Computed values

- a-InGaZnO4 (cooling rate 3 K/ps), Zn atom (bonded to 5 O; 3.35 Å from the defect) at an O vacancy holding one H (charge -1; as H on metal; the missing O was bonded to 2 In and 1 Ga; nearest metals Ga at 1.7 Å, In at 1.8 Å, In at 2.2 Å, Ga at 3.3 Å and Zn at 3.5 Å): r2SCAN (remark: such values missed their lab check; a learned potential made the glass; it may ionize in a larger cell; metals trap two of the electrons, and in HSE06 such forms are almost never as stable as charge +1) electric quadrupole interaction constant C_Q(⁶⁷Zn) -18.5 MHz, electric field gradient asymmetry parameter 0.84